{"compound": "amorphous phase of In-Ga-Zn-O with 1:3:2 cation stoichiometry", "system": "O atom (bonded to 1 In, 1 Ga and 1 Zn; 3.09 Å from the defect) at an O vacancy holding two H (charge +2; as one H on metal and a hydroxyl; the missing O was bonded to 2 In and 1 Ga; nearest metals Ga at 1.9 Å, In at 2.1 Å, In at 2.2 Å, Ga at 3.2 Å and Ga at 3.2 Å)", "method": "r2SCAN", "remark": "not checked against measurements; a learned potential made the glass; without the cell's charged background, about 0.2 eV higher per unit of positive charge; with the core hole its sign may differ", "initial-state O 1s core-level binding energy shift relative to the O average in the defect-free film [eV]": -0.05, "initial-state chemical shift of the O 1s XPS binding energy from the same atom's defect-free value [eV]": 0.32}
{"compound": "amorphous phase of In-Ga-Zn-O with 2:1:2 cation stoichiometry", "system": "O atom (bonded to 2 In, 1 Ga and 1 Zn; to 1 In, 1 Ga and 2 Zn without the defect; 2.23 Å from the defect) at an O vacancy holding one H (charge -1; as H on metal; the missing O was bonded to 1 In, 1 Ga and 2 Zn; nearest metals Ga at 1.5 Å, In at 1.9 Å, Zn at 2.2 Å, In at 3.0 Å and In at 3.6 Å)", "method": "r2SCAN", "remark": "not checked against measurements; a learned potential made the glass; metals trap two of the electrons, and in HSE06 such forms are almost never as stable as charge +1; without the cell's charged background, about 0.2 eV higher per unit of positive charge; with the core hole its sign may differ", "initial-state O 1s core-level binding energy shift relative to the O average in the defect-free film [eV]": -0.09, "initial-state chemical shift of the O 1s XPS binding energy from the same atom's defect-free value [eV]": -0.28}
{"compound": "amorphous Ga-Zn-O with Ga:Zn = 5:1", "system": "O atom (bonded to 4 Ga; 3.13 Å from the defect) at interstitial H (charge +1; as a hydroxyl; nearest metals Ga at 2.5 Å, Zn at 2.6 Å, Ga at 2.8 Å, Ga at 3.4 Å and Zn at 3.5 Å)", "method": "r2SCAN", "remark": "not checked against measurements; a learned potential made the glass; includes a lasting rearrangement of the glass; without the cell's charged background, about 0.2 eV higher per unit of positive charge; with the core hole its sign may differ", "initial-state O 1s core-level binding energy shift relative to the O average in the defect-free film [eV]": 0.23, "initial-state chemical shift of the O 1s XPS binding energy from the same atom's defect-free value [eV]": 0.03}
{"compound": "Ga2O3 in the amorphous phase", "system": "O atom (bonded to 3 Ga; 3.39 Å from the defect) (the lower in shift of 2 such) at interstitial H (charge -1; as a hydroxyl; nearest metals Ga at 2.0 Å, Ga at 2.5 Å, Ga at 2.5 Å, Ga at 3.1 Å and Ga at 3.7 Å)", "method": "r2SCAN", "remark": "not checked against measurements; a learned potential made the glass; metals trap two of the electrons, and in HSE06 such forms are almost never as stable as charge +1; without the cell's charged background, about 0.2 eV higher per unit of positive charge; with the core hole its sign may differ", "initial-state O 1s core-level binding energy shift relative to the O average in the defect-free film [eV]": -0.28, "initial-state chemical shift of the O 1s XPS binding energy from the same atom's defect-free value [eV]": -0.07}
{"compound": "reduced-density amorphous InGaZnO4 (ρ = 5.53 g cm⁻³)", "system": "O atom (neighbours Ga at 1.89 Å (which has 4 O), Ga at 1.90 Å (4 O), Ga at 1.97 Å (4 O); 3.83 Å from the defect) at an O vacancy (charge +2; the missing O was bonded to 2 In and 1 Ga; nearest metals In at 2.5 Å, Ga at 3.0 Å, In at 3.0 Å, Zn at 3.1 Å and In at 3.3 Å)", "method": "r2SCAN", "remark": "not checked against measurements; a learned potential made the glass; without the cell's charged background, about 0.2 eV higher per unit of positive charge; with the core hole its sign may differ", "initial-state O 1s core-level binding energy shift relative to the O average in the defect-free film [eV]": 0.36, "initial-state chemical shift of the O 1s XPS binding energy from the same atom's defect-free value [eV]": 0.74}
{"compound": "amorphous In-Zn-O with In:Zn = 1:1", "system": "O atom (of a hydroxyl; neighbours In at 2.15 Å (which has 6 O), In at 2.16 Å (5 O), In at 2.64 Å (6 O); H at 0.970 Å; 0.97 Å from the defect) at interstitial H (charge +1; as a hydroxyl; nearest metals In at 2.5 Å, In at 2.6 Å, In at 2.9 Å, In at 3.2 Å and Zn at 3.2 Å)", "method": "r2SCAN", "remark": "not checked against measurements; a learned potential made the glass; includes a lasting rearrangement of the glass; without the cell's charged background, about 0.2 eV higher per unit of positive charge; with the core hole its sign may differ", "initial-state O 1s core-level binding energy shift relative to the O average in the defect-free film [eV]": 1.30, "initial-state chemical shift of the O 1s XPS binding energy from the same atom's defect-free value [eV]": 1.48}
{"compound": "amorphous phase of In-Ga-Zn-O with 4:2:3 cation stoichiometry", "system": "O atom (bonded to 1 In, 1 Ga and 1 Zn; to 1 In, 2 Ga and 1 Zn without the defect; 2.94 Å from the defect) at an O vacancy (charge +2; the missing O was bonded to 1 In, 1 Ga and 2 Zn; nearest metals Zn at 2.1 Å, In at 2.5 Å, Ga at 2.6 Å, Zn at 2.7 Å and Zn at 3.5 Å)", "method": "r2SCAN", "remark": "not checked against measurements; a learned potential made the glass; includes a lasting rearrangement of the glass; without the cell's charged background, about 0.2 eV higher per unit of positive charge; with the core hole its sign may differ", "initial-state O 1s core-level binding energy shift relative to the O average in the defect-free film [eV]": -0.28, "initial-state chemical shift of the O 1s XPS binding energy from the same atom's defect-free value [eV]": -0.29}
{"compound": "amorphous In-Zn-O with In:Zn = 1:5", "system": "O atom (bonded to 1 In and 3 Zn; 3.20 Å from the defect) at interstitial H (charge -1; as a hydroxyl; nearest metals Zn at 2.3 Å, Zn at 2.3 Å, Zn at 2.6 Å, Zn at 2.7 Å and Zn at 2.9 Å)", "method": "r2SCAN", "remark": "not checked against measurements; a learned potential made the glass; it may ionize in a larger cell; metals trap two of the electrons, and in HSE06 such forms are almost never as stable as charge +1; without the cell's charged background, about 0.2 eV higher per unit of positive charge; with the core hole its sign may differ", "initial-state O 1s core-level binding energy shift relative to the O average in the defect-free film [eV]": -0.12, "initial-state chemical shift of the O 1s XPS binding energy from the same atom's defect-free value [eV]": 0.04}
{"compound": "In2O3 in the amorphous phase", "system": "O atom (bonded to 4 In; 2.60 Å from the defect) at an O vacancy holding two H (charge 0; as two H on metals; the missing O was bonded to 4 In; nearest metals In at 1.8 Å, In at 2.4 Å, In at 2.5 Å, In at 3.1 Å and In at 3.7 Å)", "method": "r2SCAN", "remark": "not checked against measurements; a learned potential made the glass; with the core hole its sign may differ", "initial-state O 1s core-level binding energy shift relative to the O average in the defect-free film [eV]": -0.14, "initial-state chemical shift of the O 1s XPS binding energy from the same atom's defect-free value [eV]": -0.05}
{"compound": "amorphous In-Ga-Zn oxide (In:Ga:Zn = 1:3:6)", "system": "O atom (bonded to 1 Ga and 3 Zn; 2.01 Å from the defect) at an O vacancy (charge +2; the missing O was bonded to 1 Ga and 2 Zn; nearest metals Zn at 1.9 Å, Ga at 2.4 Å, Zn at 2.5 Å, Ga at 2.8 Å and Zn at 3.6 Å)", "method": "r2SCAN", "remark": "not checked against measurements; a learned potential made the glass; without the cell's charged background, about 0.2 eV higher per unit of positive charge; with the core hole its sign may differ", "initial-state O 1s core-level binding energy shift relative to the O average in the defect-free film [eV]": 0.86, "initial-state chemical shift of the O 1s XPS binding energy from the same atom's defect-free value [eV]": 0.63}
{"compound": "amorphous In-Zn oxide (In:Zn = 1:3)", "system": "O atom (bonded to 1 In and 3 Zn; to 1 In and 4 Zn without the defect; 2.48 Å from the defect) at an O vacancy holding one H (charge +1; as H on metal; the missing O was bonded to 2 In and 2 Zn; nearest metals Zn at 1.8 Å, In at 2.2 Å, In at 2.4 Å, Zn at 2.6 Å and Zn at 3.0 Å)", "method": "r2SCAN", "remark": "not checked against measurements; a learned potential made the glass; without the cell's charged background, about 0.2 eV higher per unit of positive charge; with the core hole its sign may differ", "initial-state O 1s core-level binding energy shift relative to the O average in the defect-free film [eV]": -0.06, "initial-state chemical shift of the O 1s XPS binding energy from the same atom's defect-free value [eV]": 0.10}
{"compound": "amorphous In-Ga-Zn oxide (In:Ga:Zn = 1:1:4)", "system": "O atom (bonded to 3 Zn; 3.48 Å from the defect) at an O vacancy (charge 0; the missing O was bonded to 4 Zn; nearest metals Zn at 1.7 Å, Zn at 1.9 Å, Zn at 1.9 Å, Zn at 3.0 Å and In at 3.4 Å)", "method": "r2SCAN", "remark": "not checked against measurements; a learned potential made the glass; with the core hole its sign may differ", "initial-state O 1s core-level binding energy shift relative to the O average in the defect-free film [eV]": -0.55, "initial-state chemical shift of the O 1s XPS binding energy from the same atom's defect-free value [eV]": 0.14}